* CO* → C* + O* on Ni/Si-terminated NiSi(111): harmonic transition-state theory on RPBE//rev-vdW-DF2 200 °C forward rate constant, log10(k/s⁻¹) -2.4, 300 °C forward rate constant, log10(k/s⁻¹) 0.1, 400 °C forward rate constant, log10(k/s⁻¹) 1.9, reactive sticking coefficient at 300 °C (log10) -10.3
* surface step CHC(CF3)O* + O* → CC(CF3)O* + OH* on the (111) face of rhodium: harmonic transition-state theory on RPBE//rev-vdW-DF2 base-10 logarithm of the per-site forward rate constant in s⁻¹ at 200 °C and unit coverages -1.0, base-10 logarithm of the per-site forward rate constant in s⁻¹ at 300 °C and unit coverages 1.5, base-10 logarithm of the per-site forward rate constant in s⁻¹ at 400 °C and unit coverages 3.3, log10 of the reverse rate constant in s⁻¹ at 300 °C, per site at unit coverages 3.7
* reaction Co(Cp)* → Co* + (Cp)* on Co(0001): harmonic transition-state theory on rev-vdW-DF2 (remark: this method missed its lab check on barriers; the saddle has no imaginary mode on a rigid slab) 200 °C forward rate constant, log10(k/s⁻¹) 7.3, 300 °C forward rate constant, log10(k/s⁻¹) 8.1, 400 °C forward rate constant, log10(k/s⁻¹) 8.6, log10 of the reverse rate constant in s⁻¹ at 300 °C, per site at unit coverages 9.0
* decomposition CH2N(CH)CHC* → CH2N(C)CHC* + H* over Ni-terminated δ-Ni2Si(100), indexed with b < a < c: harmonic transition-state theory on RPBE//rev-vdW-DF2 200 °C forward rate constant, log10(k/s⁻¹) 3.8, 300 °C forward rate constant, log10(k/s⁻¹) 5.4, 400 °C forward rate constant, log10(k/s⁻¹) 6.6, log10 of the reverse rate constant in s⁻¹ at 300 °C, per site at unit coverages 8.2